First-principles data

Formula & System & Functional & Germanium height increase Δh at 92.29 fs [Å] & Germanium height increase Δh at 112.6 fs [Å] & Germanium height increase Δh at 136.05 fs [Å] & Germanium height increase Δh at 167.85 fs [Å] & Germanium height increase Δh at 199.64 fs [Å] \\
\hline
bare p(2×2)-reconstructed Si$_{0.5}$Ge$_{0.5}$(100) surface with buckled dimers & recoil ejection of Ge from the surface, Ge kicked along the outward surface normal with 9.73 eV, bonded by 3 Ge-Ge and 1 Ge-Si bonds, 1.50 Å beneath the topmost atom, 1.22 nm² supercell, T = 0 K, single trajectory & r2SCAN molecular dynamics & 3.53 & 4.03 & 4.51 & 5.04 & 5.50 \\